Calculated properties

formula  symmetry  method  ρ [g/cm³]  avg. NN distance r_NN [angstrom]  lattice constant a [angstrom]  cell length c [angstrom]  mean distance d_avg of the 12 nearest atoms from the Co site [angstrom]
CoNiZn2  No. 123  DFT (r2SCAN)  8.680  2.497  2.684  6.597  2.594